Compound & Space group & System & Method & Remark & Result \\
\hline
α-cristobalite SiO2(101) with 4.9 single silanols per nm² & - & band of the Si-O stretch of O bonded to Mo and Si (mixed with the Mo-O stretch of O bonded to Mo and Si; one mode per cell) at the reacting site before the step O-MoCl3(OH)* + H2O → O-MoCl2(OH)2* + HCl (earlier: MoCl5 binds at O-H and loses Cl as HCl, then H2O replaces the grafted group's Cl with OH, releasing HCl), 1.6 nm² cell & DFT (PBEsol) & - & mean bond length ⟨r⟩ of the stretching bonds 1.673 Å \\
intermediate in the aqueous cleavage of the Si-Si bond of Si(SiH3)F2-SiH3 (a cluster model of silicon) by F⁻ & - & no further explicit waters, etchant at 1 mol/L, associative path; at this point: adduct & B3LYP-D4/C-PCM & - & r(Si–Si_leaving) 2.358 Å \\
aqueous-phase scission of the yttrium–oxygen bond in YF$_{2}$(H$_{2}$O)-OY(OH)$_{2}$(H$_{2}$O) (a molecular model for Y$_{2}$O$_{3}$) by HCl & - & extra explicit H2O: 3, etchant: 1 mol/L, preassociated, pathway: metal binds incoming ligand first & r2SCAN-D4/SMD//B3LYP-D4 & this method missed its lab check; the metal has fewer neighbors than in many solids, so may react far more easily than its film; the metal may hold too few waters; ωB97M-V's barriers on metals are below measured ones; forms with a further bridge, which can be much lower, were left out & ΔG‡ at 25 °C (maximum rise in G from the reactants or any prior minimum) 35.3 kJ/mol; log10 of the reaction rate per bond in 1/s from the Eyring equation at 25 °C with the preassociated etchant complex at 1 M 6.6 \\
CH3O adsorbed on Ru(10-15) precovered with 1.8 (Cp) per nm² & - & 1.69 nm² cell & rev-vdW-DF2 & - & Bader net charge Q$_{ads}$ -0.51 e; adsorption-induced work function shift Δφ -0.14 eV; harmonic ν$_{max}$ of the adsorbate 2980 cm-1 \\
AlN & - & nearest-neighbor $\mathrm{Zn_{Al}}$–$\mathrm{H_{i}}$ pair, M$_{tot}$ = 1 μ_B at q = -1, M$_{tot}$ = 0 μ_B at q = -2 & DFT (r2SCAN) & one charge is never the lowest (negative U); the pair isn't bound at some charges; this method missed its lab check & (-/2-) level relative to the valence band maximum 2.35 eV; (-/2-) level's depth below the conduction band minimum 2.56 eV \\
hydroxylated monoclinic HfO$_{2}$(-111), with 2.3 terminal OH and 2.3 bridging OH per nm² & - & reaction O-H* + SiH(NMe2)3 → O-SiH(NMe2)2* + HNMe2 (first ligand exchange), simulation cell of area 1.31 nm² & r2SCAN+rVV10 & not checked against measurements; other bonds change too & reaction energy after byproduct desorption, relative to the separated reactants -1.18 eV \\
As vacancy with added O near the interface of Al$_{2}$O$_{3}$ on In$_{0.5}$Ga$_{0.5}$As(001) terminated by arsenic & - & distance from interface 1 1.1 Å, within In$_{0.5}$Ga$_{0.5}$As, upper (001) face ending in As and adjoining Al$_{2}$O$_{3}$ & HISS & one site in one model; includes a wider rearrangement of the stack; not checked against measurements & reaction energy ΔE of passivation by atom exchange with O$_{2}$ molecules, for a Fermi level in the middle of the In$_{0.5}$Ga$_{0.5}$As band gap (ΔE < 0 if exothermic) -3.71 eV; passivation reaction energy (negative if exothermic) from H2O, releasing H2 (Fermi level at mid-gap of In0.5Ga0.5As) -0.95 eV \\
substitutional fluorine on the selenium sublattice of a suspended 2H-WSe$_{2}$ monolayer at 2% compressive biaxial strain & - & - & dielectric-dependent range-separated hybrid r2SCAN & such values missed their lab check & (+/0) level relative to the valence band maximum 1.32 eV; (+/0) level's depth below the conduction band minimum 1.34 eV; vacuum-referenced (+1/0) charge transition level -4.37 eV; (0/-) level relative to the valence band maximum 2.11 eV; (0/-) level's depth below the conduction band minimum 0.56 eV; vacuum-referenced (0/-1) charge transition level -3.59 eV \\
Ge(100)-(2×1):H with one H on each dimer atom & - & etch step (*Ge)GeF3 + F(g) → *Ge• + GeF4(g) (F• breaking the last Ge-Ge back bond; once the site has reacted with 2 HF), cell area 1.28 nm² & rev-vdW-DF2//r2SCAN+rVV10 & r2SCAN+rVV10 missed its lab check on barriers; a barrierless path may exist; its electronic state is in doubt; semilocal DFT tends to lower or remove radicals' barriers & activation energy referenced to the starting configuration of the path 0.45 eV; saddle-point energy relative to the separated reactants -3.09 eV; E$_{TS}$ − E$_{products}$(ads) 0.05 eV; overall activation barrier including product desorption (maximum energy increase from any state to a subsequent one) 0.68 eV \\
single H substituting for one O in amorphous Ga–Sn oxide of composition Ga:Sn = 1:1 & - & average over sites & r2SCAN + transition-state theory & a learned potential made the glass; not checked against measurements & common logarithm of the jump frequency in s⁻¹, lowest-barrier step from H on a metal to a hydroxyl group, charge +1, 100 °C -0.9; common logarithm of the jump frequency in s⁻¹, lowest-barrier step from H on a metal to a hydroxyl group, charge +1, 250 °C 3.0; common logarithm of the jump frequency in s⁻¹, lowest-barrier step from H on a metal to a hydroxyl group, charge +1, 400 °C 5.2 \\
alpha-Al$_{2}$O$_{3}$ & R-3c & nearest-neighbor $\mathrm{Hf_{Al}}$–$\mathrm{Hf_{Al}}$ pair, lowest-energy structure taken separately for each charge & DD-r2SCAN & the supercell may bias an open shell's anisotropy; not checked against measurements & ∂E^f/∂ε$_{biax}$, (001) plane, tensile ε > 0, q = -1, E$_{F}$ = VBM -713 meV/%; minimum ∂E$_{form}$/∂ε over orientations, uniaxial tension along [100] with lateral relaxation, charge state -1, Fermi level at E$_{v}$ -291 meV/%; upper limit over orientations of the formation energy vs. tensile strain slope, uniaxial stress along [100], charge -1, Fermi energy at the valence band edge -231 meV/% \\
cubic In$_{4}$AsP$_{3}$ & P-43m & $\mathrm{Ni_{i}}$ center, atomically ordered alloy & DD-RSH-CAM & - & shortest Ni–P separation, defect charge +2 2.46 Å; shortest Ni–P separation, defect charge +1 2.52 Å \\
a-In-Zn-O (cation ratio In:Zn = 1:3) & - & O atom (bonded to 4 Zn at 1.95 to 2.09 Å), quenched sample no. 7, free of defects & r2SCAN with semicore states & such values missed their lab check; a learned potential made the glass & C_Q(¹⁷O) 1.91 MHz \\
H at an interstitial site in amorphous Sn-Zn oxide (Sn:Zn = 2:1 at. ratio) & - & - & hybrid DFT (HSE06) & a learned potential made the glass; not checked against measurements & std. dev. over sites of the lowest single-hop barrier for the proton to move to another O, charge +1 0.16 eV \\
the gas-phase protolysis Ru(MeCp)2 + HCl → Ru(MeCp)Cl + MeCpH & - & MeCpH: 1-methylcyclopentadiene & PBE0-D3(BJ)//ωB97X-D3(BJ) & the same calculation in ωB97M-V missed its lab check on activation energies; the saddle lies below the separated products & enthalpic barrier at 298 K from infinitely separated reactants along the singlet reaction path 128.2 kJ/mol \\
the reaction SiI2CH3* → CH3* + SiI2* on Si/Ti-terminated Ti5Si3(0001) & - & - & r2SCAN+rVV10//rev-vdW-DF2 & not checked against measurements; run without spin, with rev-vdW-DF2's change with spin added; the program warned about an electronic state & ΔE of reaction with adsorbates at infinite separation -0.56 eV \\
an O vacancy near the interface of SiO2 on the polar faces of 4H-SiC & - & 3.1 Å into the amorphous SiO2 from interface 1, the Si face, (0001), of 4H-SiC against SiO2, total charge 0, reaction: Si-Si + HF → Si-F + H-Si & HISS + transition-state theory with a kT/h prefactor & one path at one site in one model; not checked against measurements & log10(k$_{f}$/s⁻¹) with zero-point energy correction at 125 °C 4.8; log10(k$_{f}$/s⁻¹) with zero-point energy correction at 400 °C 8.3; log10 of the ZPE-corrected reverse rate constant in s⁻¹ at 125 °C -19.7; log10 of the ZPE-corrected reverse rate constant in s⁻¹ at 400 °C -6.1 \\
zinc-blende BN & - & nearest-neighbor $\mathrm{Mg_{B}}$–$\mathrm{Mg_{B}}$ pair, charge 0, spin 1, about C2v symmetry, nucleus: Mg with 4 N at 1.81 to 1.86 Å, part of the defect, 1.86 Å from the atom with the most spin, mean of 2 alike & r2SCAN on HSE06 geometries & probably depends on the cell's size; the isotropic part lacks core polarization & isotropic part of the ²⁵Mg hyperfine tensor 3.72 MHz; b(²⁵Mg) = (A∥ − a)/2 -0.59 MHz \\
pristine InP(110) & - & Si atom (bonded to N and 3 C; one of 2 alike) of intact adsorbed SiMe3(NHSiMe3), 0.68 nm⁻² coverage & r2SCAN on r2SCAN+rVV10 geometries & - & Bader effective charge of silicon in the ground state 2.84 e; Bader charge on core-ionised Si, counting the hole's positive charge 2.02 e; adsorbate's uptake of Bader electrons in response to core ionisation (overstates the charge transfer) 0.16 \\
orthorhombic NiSi & Pnma & vacancy-mediated La diffusion, at a Si lattice site with a paired Si vacancy, cell axes ordered b < a < c & optB86b-vdW on r2SCAN geometries & the same calculation in r2SCAN missed its lab check; may not be converged with the cell's size; an upper bound & extrinsic diffusion activation energy (fixed vacancy concentration) -0.31 eV \\
HfO$_{2}$:La (Pca2₁, 6.25% cation-site substitution, 1.56% of O sites vacant for charge balance) & - & epitaxially strained to the (001) plane of the polar phase at 0% biaxial strain, in its own lowest-energy orientation, single Hf$_{30}$La$_{2}$O$_{63}$ SQS & DFT (LDA) & not checked against measurements & shortest lattice parameter of the pseudocubic cell 5.003 Å; intermediate-length cell edge in the pseudocubic setting 5.043 Å; longest pseudocubic lattice parameter 5.211 Å \\
Si & - & nearest-neighbor $\mathrm{Au_{Si}}$–$\mathrm{Sn_{Si}}$ pair, charge +1, spin 1, about C3v symmetry, nucleus: Sn with 3 Si at 2.54 Å and 1 Au at 2.70 Å, part of the defect, 2.7 Å from the atom with the most spin & r2SCAN on HSE06 geometries & the ground state is unsure; rough, as it's sensitive to the k-mesh; the isotropic part lacks core polarization & isotropic ¹¹⁹Sn hyperfine coupling constant A$_{iso}$ 52.5 MHz; anisotropic ¹¹⁹Sn hyperfine coupling constant b (A∥ = a + 2b) 3.14 MHz \\
InGaZnO4 & P2/m & W on In's site next to Zn on Ga's site, Ga and Zn ordered in rows, charge 0, spin 1, on the In site with 6 O at a mean 2.19 Å, about Cs symmetry, nucleus: In with 6 O at 2.14 to 2.24 Å, 3.34 Å from the atom with the most spin, mean of 2 alike & PBEsol on HSE06 geometries & sensitive to the k-mesh & C$_{Q}$(¹¹⁵In) 147 MHz; Voronoi spin population of the atom 0.027 electrons \\
amorphous TiO$_{2}$ with one added In atom & - & charge state q = +3, arithmetic mean over cells & r2SCAN+rVV10 on r2SCAN geometries & not checked against measurements; a learned potential made the glass; a lower path may be missing & overall barrier to travel 10 Å from the most stable position 2.80 eV \\